Computed values

Formula, Theory, Result
"OV⁰ with C at a back site in 3C-SiC strained by (−1%, −1%, −1%)", ΔSCF r2SCAN, zero-phonon line 1.158 eV
"neutral SV center in 3C-SiC with Sn at the cap site under (−2, −2, +2)% strain", "VASP (PBE, k-mesh)", zero-phonon line 0.6513 eV; radiative lifetime 611 ns; Stark dipole along z -1.42 D